DFT results

r2SCAN meta-GGA run on orthorhombic PtSi(100) (space group Pnma), 5.6 Å thick film finished: average DOS within approximately ±0.2 eV of the Fermi level = 0.525 states/eV per atom
DFT (PBE) run on GaNi₂As (space group Pmn2₁) finished: average DOS within approximately ±0.2 eV of the Fermi level = 0.392 states/eV per atom
DFT-LDA run on NbWSe4 (space group Cm), sheet, 3 layers finished: average DOS within approximately ±0.2 eV of the Fermi level = 0.520 states/eV per atom
BLYP run on C1b PtMnSb(110), 8.8 Å thick film finished: average DOS within approximately ±0.2 eV of the Fermi level = 0.347 states/eV per atom, near-EF spin polarization = 55.33 %, largest local magnetic moment (spin contribution) = 3.900 μ_B
r2SCAN meta-GGA run on D022 VPt3 (space group I4/mmm), (100) surface, 3.8 Å film finished: average DOS within approximately ±0.2 eV of the Fermi level = 0.959 states/eV per atom, near-EF spin polarization = 38.05 %, largest local magnetic moment (spin contribution) = 1.162 μ_B
DFT (PBE) run on GaHf₂Si(100) (space group Pmn2₁), 7.4 Å thick film finished: average DOS within approximately ±0.2 eV of the Fermi level = 0.601 states/eV per atom
PW91 run on monoclinic Ni₃Se₄ finished: average DOS within approximately ±0.2 eV of the Fermi level = 0.607 states/eV per atom
DFT (PBE) run on Pt₃Se₄Te₂ (space group C2/m) finished: average DOS within approximately ±0.2 eV of the Fermi level = 0.286 states/eV per atom
r2SCAN meta-GGA run on NbHfCN(11-20) (space group R3m), 4.8 Å thick film finished: average DOS within approximately ±0.2 eV of the Fermi level = 0.430 states/eV per atom
WC run on MnVP(100) (space group P4/nmm), 8.7 Å thick film (remark: doubtful) finished: average DOS within approximately ±0.2 eV of the Fermi level = 0.892 states/eV per atom, near-EF spin polarization = -4.30 %, largest local magnetic moment (spin contribution) = 2.992 μ_B
r2SCAN meta-GGA run on Nb₂TaN₃, film, in (10-10) orientation,, film thickness ca. 7 Å, Miller–Bravais indices {11-20} in the hexagonal parent, P substitution at the outermost N positions finished: average DOS within approximately ±0.2 eV of the Fermi level = 0.592 states/eV per atom
PBEsol+D3(BJ) run on AgAu₂(0001) (space group P-3m1), 21.1 Å thick film finished: average DOS within approximately ±0.2 eV of the Fermi level = 0.280 states/eV per atom
PW91 run on Ru₂Rh(0001) (space group P-3m1), 13.2 Å thick film finished: average DOS within approximately ±0.2 eV of the Fermi level = 1.399 states/eV per atom
DFT (PBE) run on Heusler SnCo₂Ti(110), 4.3 Å thick film finished: average DOS within approximately ±0.2 eV of the Fermi level = 0.970 states/eV per atom, near-EF spin polarization = 2.12 %, largest local magnetic moment (spin contribution) = 0.099 μ_B
r²SCAN+D3(BJ) run on anatase IrO₂(110), 4.1 Å thick film finished: average DOS within approximately ±0.2 eV of the Fermi level = 0.772 states/eV per atom
DFT (PBEsol) run on Li7Sn2 (space group Cmmm), (100) surface, 9.7 Å film finished: average DOS within approximately ±0.2 eV of the Fermi level = 0.227 states/eV per atom